revPBE run on orthorhombic FeCoB2 in Pmn21, #31, -1% equibiaxial strain in (010) finished: magnetic moment = 0.30 Bohr magnetons per atom
PET-OMat-S+D3(BJ) (machine-learned potential) run on In2SeS in R3m finished: minimum optical phonon frequency ω_min at the Γ point (imaginary modes negative) = 19.97 cm-1
MACE-MPA-0 (machine-learned potential) run on monoclinic InGa5N4As2 in Cm, #8, +3% [010] uniaxial strain, lateral dimensions fixed finished: ΔE vs. the undeformed cell = 5.143 meV atom⁻¹, uniaxial stress σ (positive in tension) = 3.429 GPa
GGA-PBE run on cubic Cu3Bi in Fm-3m, #225 (remark: without LO-TO splitting) finished: highest-frequency Γ mode without LO–TO splitting = 121 cm-1
PET-OMat-S (machine-learned potential) run on PdNiGeSi in P4mm, -0.8% biaxial strain in the (100) plane finished: ΔE vs. the undeformed cell = 0.534 meV atom⁻¹, average of the two in-plane principal stresses (tension taken as positive) = -0.835 GPa
GGA-PBE run on tetragonal platinum(II) sulfide, +1.5% equibiaxial strain in (001) finished: calculated VBM–CBM gap = 0.37 eV [measured: unstrained PtS (tetragonal, B17, P42/mmc): optical gap 0.8 eV (polycrystal)]
r²SCAN run on α-pentatantalum trisilicide, -1% equibiaxial strain in (110) finished: calculated VBM–CBM gap = 0.00 eV [measured: unstrained Ta5Si3 (I4/mcm): band gap 0 eV (metallic, no gap)]
MACE-MPA-0 (machine-learned potential) run on hexagonal vanadium diphosphide in P6/mmm, #191 finished: mean atomic volume = 13.4 Å3/atom